r2SCAN and r2SCAN+rVV10 run on potassium disulfide (K₂S₂) [P6̄2m, no. 189] finished: highest polar LO phonon frequency = 229 1/cm
r²SCAN run on YNbRh₂Bi₂ intermetallic [Pmn2₁, no. 31] finished: highest polar LO phonon frequency = 248 1/cm